Formula, Space group, Case, Method, Remark, Result
diamond-cubic Ge, Fd-3m, "Si on Ge's site next to interstitial O, at the measured lattice, charge 0, Cs symmetry", RPBE, -, "bond length O-Si (at the defect, 64-site cell, one k-point) 1.629 Å"
α-cristobalite SiO2(101) with 4.9 Q³ silanols/nm², -, "surface O atom (bonded to Si, and to Sb of the adsorbate; 0.4 Å below the adsorbate-free surface's top heavy atom) beside the adsorbed product of the step O-SbBr2* + H2O → O-SbBr(OH)* + HBr (earlier: SbBr3 binds at O-H and loses Br as HBr), 0.61 nm⁻² coverage", r2SCAN+rVV10, the product may have lower forms, bond length O-Si 1.61 Å; bond length O-Sb (to the adsorbate) 1.93 Å
4H-silicon carbide, -, "oxygen incorporated on the carbon sublattice complexed with oxygen incorporated on the carbon sublattice, 4H structure, charge state -1, defect point group C1", PBEsol at r2SCAN's lattice, -, bond length O-Si (the shortest at the defect) 1.686 Å; mean distance from O to 2 Si neighbours (for the defect's O with the longer distance to its nearest Si) 1.783 Å